DFT results

According to r2SCAN+U with independent particles and HSE06's gap, at long wavelengths, Cs6InGaNb8W8O48 (P1) (gap: HSE06, wavelength: 589, thickness: 500) has an index of refraction n(λ → ∞) at the independent-particle level of 2.18 and an IPA birefringence Δn(0) in the static limit of 0.051. According to r2SCAN with independent particles and HSE06's gap, at long wavelengths, ordered Mg0.6Hg0.4BeF4 (I41/a, tetragonal) (gap: HSE06, wavelength: 589, thickness: 500) has an index of refraction n(λ → ∞) at the independent-particle level of 1.50 and an IPA birefringence Δn(0) in the static limit of 0.004. At the r2SCAN with independent particles and HSE06's gap, at long wavelengths level, normal spinel magnesium orthostannate (gap: HSE06, wavelength: 589, thickness: 500) shows an index of refraction n(λ → ∞) at the independent-particle level of 1.82 and an IPA birefringence Δn(0) in the static limit of 0.000. According to r2SCAN+U with independent particles and HSE06's gap, at long wavelengths, Ni19FeO20 (C2/c, monoclinic) (gap: HSE06, wavelength: 589, thickness: 500) has an index of refraction n(λ → ∞) at the independent-particle level of 2.24 and an IPA birefringence Δn(0) in the static limit of 0.003. At the r2SCAN with independent particles and HSE06's gap, at long wavelengths level, Ba4Sr4Y4Al3SiO17N2F (Cm) (gap: HSE06, wavelength: 589, thickness: 500) shows an index of refraction n(λ → ∞) at the independent-particle level of 1.94 and an IPA birefringence Δn(0) in the static limit of 0.017. According to r2SCAN with independent particles and HSE06's gap, at long wavelengths, Sn2GeO6 (P42/mnm) (gap: HSE06, wavelength: 589, thickness: 500) has an index of refraction n(λ → ∞) at the independent-particle level of 1.94 and an IPA birefringence Δn(0) in the static limit of 0.077.